wurtzite Al0.67Sc0.33N co-doped with Zn (2.08% of cation sites) and Hf (2.08% of cation sites), fully relaxed, one Al30Sc16HfZnN48 SQS, lowest unconstrained polarization switching pathway found for 48 f.u. by r2SCAN+rVV10 (remark: not checked against measurements; its saddle is one of uniform reversal) → switching barrier 67.2 meV per formula unit
baddeleyite-type hafnium(IV) oxide, In incorporated on the Hf sublattice adjacent to Ta incorporated on the Hf sublattice, charge +1, spin 1/2, about C1 symmetry, nucleus: Hf with 7 O at 2.03 to 2.20 Å, 2.14 Å from the atom with the most spin by PBEsol on HSE06 geometries → net spin on the atom (in its Voronoi cell) -0.011 electrons
an extra Ba atom in porous organosilicate glass (SiCOH) with two methyl groups to three Si, Fermi level at mid-gap by r2SCAN meta-GGA (remark: not checked against measurements; the glass is a bond-switching model) → most stable charge state 2 e
non-crystalline Ga-Zn oxide of metal composition Ga:Zn = 2:1, Ga atom (bonded to 4 O; 3.97 Å from the defect) at interstitial H (charge -1; as H on metal; nearest metals Zn at 1.7 Å, Ga at 1.7 Å, Ga at 3.2 Å, Ga at 3.3 Å and Ga at 3.4 Å) by HSE06 on r2SCAN geometries (remark: such values missed their lab check; a learned potential made the glass; usually not the lowest form at this charge; includes a lasting rearrangement of the glass) → quadrupole coupling C_Q of ⁷¹Ga 24.8 MHz
elementary step c-(CH2CHCHCHCHCH)* → C6H6* + H* over Rh(100) by rev-vdW-DF2 (remark: the saddle is mainly another motion than the bond's breaking) → C-H distance in the transition state (breaking bond) 1.22 Å, magnitude of the transition state's imaginary frequency (rigid slab) 9 cm-1, net Bader charge on the adsorbate in the transition state -0.12 e, zero-point correction to the forward barrier -0.07 eV
low-cristobalite SiO2(101) carrying 4.9 single (Q³) SiOH groups per 100 Å², reaction O-W(NtBu)2(NMe2)* + H → O-W(NtBu)2(NMeCH2)* + H2 (hydrogen abstraction by a radical; following O-H* + W(NtBu)2(NMe2)2 → O-W(NtBu)2(NMe2)* + HNMe2; the grafted W is bonded to one O of the surface), periodic cell with a 1.63 nm² cross section by r2SCAN+rVV10 → highest occupied level of the slab (before the step, relative to vacuum) -5.58 eV, lowest unoccupied level of the slab (before the step, relative to vacuum) -1.39 eV, change in the cell's outward dipole (at the transition state, from the surface before the step) -0.24 e Å
CoH(PF3)4 adsorbate on the CoSi(100) slab with mixed Co–Si termination and a pre-existing Cl adlayer of 6.4 atoms/nm², simulation cell of 1.56 nm² in the surface plane by rev-vdW-DF2 → longest Co-P bond length within the adsorbate 2.07 Å, longest F-P bond length within the adsorbate 1.58 Å, Co-H bond length within the adsorbate 1.49 Å
amorphous In-Ga-Zn oxide (In:Ga:Zn = 2:3:1), In atom (bonded to 5 O at 2.07 to 2.23 Å) (the higher in coupling of 2 such), defect-free, quenched sample 4 by r2SCAN with semicore states (remark: such values missed their lab check, which had only other elements; a learned potential made the glass) → quadrupole coupling C_Q of ¹¹⁵In 364 MHz
non-crystalline In-Ga oxide of metal composition In:Ga = 1:1, H atom (neighbours Ga at 1.69 Å (which has 4 O), In at 2.03 Å (4 O); nearest O at 2.53 and 2.54 Å) at an O vacancy with one H 4.3 Å away (charge -1; as H on metal; the missing O was bonded to 1 In and 2 Ga; the metals nearest to the vacant site are Ga at 1.6 Å, Ga at 1.7 Å, In at 1.8 Å, Ga at 2.7 Å and Ga at 4.2 Å) by HSE06 on r2SCAN geometries (remark: such values missed their lab check, which had only other elements; a learned potential made the glass; metals trap two of the electrons, and in HSE06 such forms are almost never as stable as charge +1) → quadrupole coupling C_Q of ²H 0.076 MHz, field-gradient asymmetry η 0.07
amorphous In-Ga oxide (In:Ga = 3:1), O atom (neighbours Ga at 1.91 Å (which has 4 O), Ga at 2.06 Å (5 O), In at 2.24 Å (6 O), In at 2.30 Å (5 O); 2.44 Å from the defect) at an O vacancy (charge 0; the missing O was bonded to 2 In and 1 Ga; nearest metals In at 1.9 Å, In at 2.1 Å, Ga at 2.1 Å, In at 3.4 Å and In at 3.5 Å), 1 eV broadening, energy scale calibrated to ZnO's measured peak by LAK with a full core hole on r2SCAN geometries (remark: not checked against measurements; a learned potential made the glass; it may ionize in a larger cell) → peak cross-section of the O K-edge absorption (1st of 5 peaks) 0.72 Mb, peak cross-section of the O K-edge absorption (2nd of 5 peaks) 0.83 Mb, peak cross-section of the O K-edge absorption (3rd of 5 peaks) 0.86 Mb, peak cross-section of the O K-edge absorption (4th of 5 peaks) 0.40 Mb, peak cross-section of the O K-edge absorption (5th of 5 peaks) 0.37 Mb
CH3C(CH2)NH2–NiSi(010) adsorption system (nickel/silicon surface termination, Miller indices in the b < a < c setting) by rev-vdW-DF2 → shortest bond from adsorbate C to surface Si 1.93 Å, shortest bond from adsorbate N to surface Ni 2.05 Å, C-C bond length within the adsorbate 1.53 Å, C-N bond length within the adsorbate 1.50 Å
an As dangling bond (backed by one As, one Ga and one In) near the interface of Al2O3 on As-terminated In0.5Ga0.5As(001), 1.4 Å into the In0.5Ga0.5As from interface 2, the lower As-terminated (001) face of In0.5Ga0.5As against Al2O3, total charge 0, reaction: among the atoms of As-H + HF, a step that breaks As-H, As-H and Al-F and forms As-F and H-H by RPBE (remark: one path at one site in one model; a more direct path may be much lower; more than one step, with one saddle converged; no saddle lies above both ends; not checked against measurements) → energy of the transition state relative to the neutral passivated site alone and HF in the gas 0.85 eV
an O vacancy with added 2 F near the interface of amorphous La2O3 on amorphous SiO2, 0.5 Å into the amorphous La2O3 from interface 1 by r2SCAN meta-GGA (remark: one site in one model; not checked against measurements) → binding energy (positive if bound) relative to 2 separate atoms of interstitial F 4.8 Å into the amorphous SiO2 (Fermi level at mid-gap of amorphous La2O3) 4.85 eV, binding energy (positive if bound) relative to 2 separate atoms of interstitial F 4.8 Å into the amorphous SiO2 (Fermi level at the CBM of amorphous La2O3) 2.77 eV
bare α-Al2O3(0001), reaction Al* + GaCl3(g) → [1 Ga in Al's place]* + AlCl3(g) at a top Al atom (originally bonded to 3 O), 1.37 nm² cell by ωB97M-V//r2SCAN+rVV10 (remark: not checked against measurements) → reaction energy of the conversion 1.18 eV
ZrO2(001) (monoclinic phase), hydroxylated with 7.5 bridging OH/nm², etch step *Zr + *OH + HF(g) + NH3(g) → *Zr-F + H2O(g) + NH3(g) (HF turning OH into H2O, with NH3 as the proton's relay), periodic slab with a lateral area of 1.07 nm² by r2SCAN+rVV10 (remark: not checked against measurements; the product is barely a minimum) → reaction energy (from the separated reactants to the adsorbed products, before desorption) -1.64 eV
reaction CH3CH2OH* → CH3CHOH* + H* on Ru(0001) precovered with 1.3 DMBD per nm², 1.59 nm² cell, dmbd: 2,3-dimethylbutadiene by optB88-vdW//rev-vdW-DF2 (remark: the same calculation in rev-vdW-DF2 missed its lab check on clean surfaces' barriers; any barrier to entering the layer is left out) → energy of the transition state relative to the gas-phase reactant 0.04 eV